{"formula": "Ru(0001) surface reaction Ru(cymene)(chd)* → Ru(cyclo[C(C(CH3)2)CHCHC(CH3)CHCH])(chd)* + H* in the presence of 5.7 CO per nm²", "case": "1.59 nm² cell, chd: 1,3-cyclohexadiene, cymene: p-cymene", "xc": "RPBE//rev-vdW-DF2", "remark": "any barrier to entering the layer is left out", "transition-state energy relative to the gas-phase reactant [eV]": 2.79}